crystal; symmetry; case; method; remark; result
ordered W₀.₁₈₇₅Mo₀.₈₁₂₅; Amm2; neutral molybdenum vacancy (VMo) (site 3 of 7), 32-atom cell; DFT-PBEsol; doubtful; DOS within ~0.4 eV of E_F 0.591 states/eV per atom
trivanadium tetrasulfide; C2/m; (110) surface plane, 6.1 Å film; DFT-PBEsol; not the ground state; magnetic moment per atom 0.2 μB per atom
SnHgSe; P3m1; (11-20) surface plane, 10.3 Å film; DFT (LDA); -; E_vac − E_VBM 5.0 eV
Al₂In₅Sb₇; Imm2; neutral antimony vacancy (VSb) (site 1 of 4), 28-atom cell, from the pure elements; PET-OMat-S (machine-learned potential); -; E_f 2.2 eV
NiW₂P₃; C2/m; -; r²SCAN+SOC; -; atomic volume 14 Å3/atom
Zn₆CdMgO₈; P3m1; neutral cadmium antisite on the zinc site (CdZn) (site 2 of 2), 32-atom cell; DD-RSH-CAM; -; "calculated largest spacing between adjacent energy levels near the Fermi level 3.697 eV; calculated gap between the highest occupied and lowest unoccupied levels 3.697 eV"
A15 PdTi₃; -; cadmium substitutional on palladium (CdPd), 1 in 8; hybrid DFT (HSE06); -; substitution energy E_sub 1.6 eV
Ti₂Si₃; Fmmm; antimony substitutional on silicon (SbSi) (site 1 of 2), 1 in 18; hybrid DFT (HSE06); -; DOS within ~0.4 eV of E_F 0.278 states/eV per atom